Calculated properties

Task: estimate the DD-PBE0 on HSE06 geometries result for platinum on the silicon site in zinc-blende SiGe (an ordered alloy, charge +1, spin 1/2, about C3v symmetry, nucleus: Ge with 4 Si at 2.40 Å, 6.01 Å from the atom with the most spin, mean of 3 alike) (remark: sensitive to the k-mesh; the isotropic part lacks core polarization).
Answer: isotropic ⁷³Ge hyperfine constant -6.68 MHz and anisotropic ⁷³Ge hyperfine coupling constant b (A∥ = a + 2b) -1.71 MHz